Crystal, Symmetry, System, Theory, Result, lab value
KScO2, P63/mmc, "P substituting for O, 1 in 16", r2SCAN meta-GGA, lattice constant a 3.243 Å; lattice constant c 12.73 Å; mean distance from the doped site to its 3 nearest neighbours 2.600 Å; change in volume per atom 6.412 %, -
Al₂NiSr, Cmcm, "point defect Sn_Al, 1-in-16 replacement", r2SCAN meta-GGA, lattice constant a 4.118 Å; lattice constant b 11.40 Å; lattice constant c 7.173 Å; mean distance from the doped site to its 6 nearest neighbours 2.718 Å; change in volume per atom 0.836 %, -
AuZn₅, P6̄2m, "point defect Al_Zn (next to 3 Au and 9 Zn), 6.67% Al substitution", r2SCAN meta-GGA, lattice constant a 4.652 Å; lattice constant c 4.726 Å; mean distance from the doped site to its 12 nearest neighbours 2.765 Å; change in volume per atom 1.760 %, -
ordered Hf₀.₅Zr₀.₅Ge, Pmc2₁, -, r2SCAN meta-GGA, lattice constant a 3.917 Å; lattice constant b 5.367 Å; lattice constant c 7.031 Å; density 9.323 g/cm³; mean distance to the nearest neighbour 2.691 Å; shortest distance between two atoms 2.657 Å, -
Ba3In2P4, C2/c, "Cd substituting for In, 1 in 8", r2SCAN meta-GGA, lattice constant a 14.09 Å; lattice constant b 10.94 Å; lattice constant c 7.093 Å; mean distance from the doped site to its 4 nearest neighbours 2.656 Å; change in volume per atom -0.143 %, -
CdHg3S4, I-42m, "In substituting for Cd, 1 in 4", r2SCAN meta-GGA, lattice constant a 5.946 Å; lattice constant c 11.88 Å; mean distance from the doped site to its 4 nearest neighbours 2.509 Å; change in volume per atom 0.997 %, -
Ni6In2Sn3Sb, Pmm2, -, r2SCAN meta-GGA, lattice constant a 4.323 Å; lattice constant b 5.235 Å; lattice constant c 9.043 Å; density 8.599 g/cm³; mean distance to the nearest neighbour 2.606 Å; mean distance from In to its 6 nearest neighbours 2.643 Å, -
skippenite (Bi2Se2Te), R-3m, -, r2SCAN+rVV10, lattice constant a 4.236 Å; lattice constant c 29.80 Å, "a = 4.218, c = 29.24 Å (tetradymite type)"